Simulation summary

Crystal, Symmetry, Theory, Result
MnFeCo6Si8, R3, PBEsol, density 6.693 g/cm³; mean distance to the nearest neighbour 2.284 Å; lattice constant a 6.233 Å; lattice constant c 15.24 Å; mean distance from Fe to its 13 nearest neighbours 2.523 Å; mean distance from Mn to its 13 nearest neighbours 2.524 Å
Bi3Sb3SeS2Te6, Cm, PBE+D3(BJ), density 7.043 g/cm³; mean distance to the nearest neighbour 2.975 Å; lattice constant a 7.293 Å; lattice constant b 12.63 Å; lattice constant c 10.03 Å; β of the conventional cell 104.0 °
La4PN3, Pm-3m, PBE, density 6.162 g/cm³; mean distance to the nearest neighbour 2.767 Å; lattice constant a 5.533 Å; mean distance from N to its 6 nearest neighbours 2.767 Å; mean distance from P to its 6 nearest neighbours 2.767 Å
ordered HfGe0.5Si0.5O4, C2/m, LDA, density 7.836 g/cm³; mean distance to the nearest neighbour 1.861 Å; lattice constant b 5.953 Å; lattice constant c 4.575 Å; β of the conventional cell 91.06 °; mean distance from Hf to its 6 nearest neighbours 2.044 Å
PbGeSi, Cm, r2SCAN, density 6.286 g/cm³; mean distance to the nearest neighbour 2.493 Å; lattice constant a 14.02 Å; lattice constant b 4.232 Å; lattice constant c 12.15 Å; β of the conventional cell 115.5 °
ordered Ba1.5Sr0.5H3NSe6, P-6, r2SCAN, density 4.270 g/cm³; mean distance to the nearest neighbour 1.907 Å; lattice constant a 8.554 Å; lattice constant c 9.091 Å; mean distance from Ba to its 15 nearest neighbours 3.555 Å; mean distance from Sr to its 15 nearest neighbours 3.483 Å
PbCdHgZn3Se6, Cm, PBE, density 6.078 g/cm³; mean distance to the nearest neighbour 2.560 Å; lattice constant a 15.41 Å; lattice constant b 4.219 Å; lattice constant c 10.72 Å; β of the conventional cell 111.1 °
MnFeCo2P2, Pmn2_1, PBEsol, density 7.547 g/cm³; mean distance to the nearest neighbour 2.194 Å; lattice constant a 3.436 Å; lattice constant b 5.711 Å; lattice constant c 6.516 Å; mean distance from Mn to its 13 nearest neighbours 2.582 Å
YTaMo2W2, Imm2, PBEsol, density 12.75 g/cm³; mean distance to the nearest neighbour 2.819 Å; lattice constant a 5.323 Å; lattice constant b 5.370 Å; lattice constant c 7.559 Å; mean distance from W to its 6 nearest neighbours 2.677 Å
ordered Sn0.5Ge0.5ScSbS4, C222, PBEsol, density 4.198 g/cm³; mean distance to the nearest neighbour 2.586 Å; lattice constant a 7.590 Å; lattice constant b 10.71 Å; lattice constant c 7.605 Å; mean distance from Sn to its 6 nearest neighbours 2.803 Å
MgH2WO5, P-1, PBEsol, density 4.535 g/cm³; mean distance to the nearest neighbour 1.546 Å; lattice constant a 5.677 Å; lattice constant b 5.826 Å; lattice constant c 6.881 Å; mean distance from W to its 4 nearest neighbours 1.791 Å
ScGaO3, Cm, PBEsol, density 4.830 g/cm³; mean distance to the nearest neighbour 1.944 Å; lattice constant a 11.78 Å; lattice constant b 3.090 Å; lattice constant c 6.418 Å; β of the conventional cell 106.7 °
ordered H2Mg0.5Cd0.5O2, C2/m, PBE+D3(BJ), density 3.795 g/cm³; mean distance to the nearest neighbour 1.218 Å; lattice constant a 10.85 Å; lattice constant b 3.324 Å; lattice constant c 5.874 Å; β of the conventional cell 122.3 °
ordered Mg0.25Zn0.25Cd0.5F2, Immm, PBEsol, density 4.862 g/cm³; mean distance to the nearest neighbour 2.040 Å; lattice constant a 6.549 Å; lattice constant b 6.962 Å; lattice constant c 6.990 Å; mean distance from Mg to its 6 nearest neighbours 2.018 Å
ordered In0.75Al0.25N, Cm, r2SCAN, density 6.268 g/cm³; mean distance to the nearest neighbour 2.006 Å; lattice constant a 11.10 Å; lattice constant b 6.866 Å; lattice constant c 8.117 Å; β of the conventional cell 132.9 °
TaNb2N5, Cmc21, PBEsol, density 7.167 g/cm³; mean distance to the nearest neighbour 1.991 Å; lattice constant a 3.873 Å; lattice constant b 10.22 Å; lattice constant c 10.23 Å; mean distance from Ta to its 6 nearest neighbours 2.079 Å
L10 NiPt, -, PBE, density 15.72 g/cm³; mean distance to the nearest neighbour 2.643 Å; mean distance from Ni to its 12 nearest neighbours 2.668 Å; mean distance from Pt to its 12 nearest neighbours 2.668 Å
PbSi2GeSn2, P3m1, PBEsol, density 5.597 g/cm³; mean distance to the nearest neighbour 2.630 Å; lattice constant a 4.308 Å; lattice constant c 10.59 Å; mean distance from Si to its 4 nearest neighbours 2.628 Å; mean distance from Pb to its 4 nearest neighbours 2.676 Å
BaPbTi2O6, I4mm, PBEsol, density 7.018 g/cm³; mean distance to the nearest neighbour 2.042 Å; lattice constant a 5.556 Å; lattice constant c 8.222 Å; mean distance from Pb to its 8 nearest neighbours 2.672 Å; mean distance from Ba to its 8 nearest neighbours 2.768 Å
RuIr2NiSi8, P2/m, PBE, density 7.106 g/cm³; mean distance to the nearest neighbour 2.399 Å; lattice constant a 6.900 Å; lattice constant b 3.974 Å; lattice constant c 6.949 Å; β of the conventional cell 109.4 °
Sc2AlIn3N6, P1, PBE, density 5.188 g/cm³; mean distance to the nearest neighbour 2.037 Å; lattice constant a 6.019 Å; lattice constant b 6.028 Å; lattice constant c 6.527 Å; mean distance from In to its 4 nearest neighbours 2.184 Å
ordered In1.5Ga0.5AsN, Pm, PBEsol, density 6.213 g/cm³; mean distance to the nearest neighbour 2.218 Å; lattice constant a 9.052 Å; lattice constant b 3.799 Å; lattice constant c 9.222 Å; β of the conventional cell 93.67 °
AlB5N6, P-62m, rev-vdW-DF2, density 2.400 g/cm³; mean distance to the nearest neighbour 1.490 Å; lattice constant a 4.536 Å; lattice constant c 6.410 Å; mean distance from B to its 3 nearest neighbours 1.473 Å; mean distance from Al to its 3 nearest neighbours 1.732 Å
Sn3SiGe3C, R3m, PBE, density 5.330 g/cm³; mean distance to the nearest neighbour 2.287 Å; lattice constant a 8.196 Å; lattice constant c 9.866 Å; mean distance from Ge to its 4 nearest neighbours 2.598 Å; mean distance from C to its 4 nearest neighbours 2.242 Å